Simulation summary

Q: What does r2SCAN+SOC give for a neutral Zn-on-S antisite (site 5 of 6) in HgZn7S6Se2 (Cm) (32-atom cell, from the pure elements) (remark: doubtful: it includes the strain energy of another functional's geometry)?
A: The defect formation enthalpy ΔHf is 4.8 eV.

Task: estimate the HSE06 result for a SnSi₂Ge₃(1 0 0) slab (I-4m2) (8.1 Å thick hydrogen-passivated film).
Answer: calculated Eg 1.5 eV

Q: What does PBEsol give for a neutral vacant Be site (Va_Be) in Co₂BeSi (Fm-3m) (32-atom supercell)?
A: The mean outward NN displacement Δr around the defect is 0.008 Å and the maximum host-atom displacement is 0.022 Å.

Q: What does PBEsol give for Al₃TiO₆ (R3)?
A: The volume per atom is 9 A^3/atom.